{"formula": "α-alumina", "sg": "R-3c", "case": "vacancy on the Al sublattice, charge +1, spin 1, about C1 symmetry, nucleus: Al with 6 O at 1.82 to 1.98 Å, 1.93 Å from the atom with the most spin", "xc": "HSE", "remark": "the state is in doubt; the isotropic part lacks core polarization", "isotropic ²⁷Al HFCC [MHz]": -12.5, "b(²⁷Al) = (A∥ − A_iso)/2 [MHz]": 0.65}